Simulation summary

With LDA, we obtain for W substituting for Nb (next to 6 N) in TaNb2CN2 (P3m1) (1 in 8) a density of states within about 0.4 eV of the Fermi level of 0.308 states/eV per atom.
Calculations on a nanosheet of monoclinic GeSb₂SeTe₃ (No. 8) (layer number N = 1) with HSE06@PBE (remark: doubtful) yield an electron affinity of 4.29 eV.
With PBEsol, we obtain for TaNbC (P3m1) an energy of formation of -0.61 eV per atom.
With PBE, we obtain for a rhombohedral ordered AlP₀.₆As₀.₄(112̄0) slab (No. 160) (5.9 Å thick layer) an ionization potential of 5.51 eV.